Calculated properties

r2SCAN+rVV10 shifted to the HSE06 gap gives tetragonal lithium aluminum tetrabromide (space group P-42c) an energy at which direct absorption first reaches 1 per micrometre of 5.89 eV, a computed absorption onset relative to the band gap of 0.27 eV, an energy at which direct absorption first reaches 10 per micrometre of 6.45 eV, a coefficient of direct absorption for 589 nm light of 0.00 per μm and an ideal solar cell efficiency for a 0.5 μm thick absorber with direct absorption only of 0.0 %. r2SCAN+rVV10 shifted to the HSE06 gap predicts that rhombohedral NaAg2LaCl6 (space group R-3) has an energy at which direct absorption first reaches 1 per micrometre of 4.92 eV, a computed absorption onset relative to the band gap of 0.13 eV, an energy at which direct absorption first reaches 10 per micrometre of 5.00 eV, a coefficient of direct absorption for 589 nm light of 0.00 per μm and an ideal solar cell efficiency for a 0.5 μm thick absorber with direct absorption only of 0.0 %.